Simulation summary

compound & space group & case & theory & remark & energy of formation [eV per atom] & measured \\
\hline
ordered Ga0.8Al0.2P0.4Sb0.6 & No. 160 & - & PET-OMat-S (machine-learned potential) & - & -0.19 & - \\
corundum-type indium(III) oxide & No. 167 & - & MACE-MPA-0 (machine-learned potential) & - & -1.72 & formation enthalpy = -925.92 kJ/mol, or -1.9193 eV/atom (α, 298 K) \\
boron nitride & No. 187 & - & PET-MAD-S 1.6 (machine-learned potential) & doubtful: it includes the strain energy of another functional's geometry & -1.41 & BN (hexagonal, P63/mmc): formation enthalpy = -252.5 kJ/mol (298 K) \\
FePtNi2 & No. 166 & - & SevenNet-0 (machine-learned potential) & - & 0.05 & - \\
YGaO3 & No. 155 & R32 order with 57% unlike pairs & MACE-MPA-0 (machine-learned potential) & - & -2.71 & - \\
Bi4Sb2S9 & - & 2D sheet & MACE-MPA-0 (machine-learned potential) & - & -0.32 & - \\
ordered In0.5Ga0.5As & No. 156 & - & PBE & - & -0.26 & - \\
ordered Sr0.5Ca0.5SnO3 & No. 123 & - & r²SCAN & - & -2.39 & - \\
FeCoPtNi & No. 47 & - & rev-vdW-DF2 & doubtful: it includes the strain energy of another functional's geometry & -0.13 & - \\
HoNiCu5 & Pnma & - & PBE & - & -0.17 & - \\
ErGd2Ni11B4 & P6/mmm & - & PBE+U & - & -0.45 & - \\
ordered In0.5Ga0.5P0.5Sb0.5 & No. 160 & - & PBEsol & - & -0.18 & - \\
Si5GeP8 & Pm & - & LDA & doubtful: it includes the strain energy of another functional's geometry & 0.09 & - \\
zirconium monochloride & No. 216 & - & PBE+D3(BJ) & doubtful & -0.21 & ZrCl (R-3m): formation enthalpy = -63 kcal/mol (single crystal, 298.15 K) \\
ZrTiFe2H2 & Amm2 & - & MACE-MPA-0 (machine-learned potential) & - & -0.25 & - \\
AuAsP2Se7 & No. 5 & - & PBE & doubtful: it includes the strain energy of another functional's geometry & 0.05 & - \\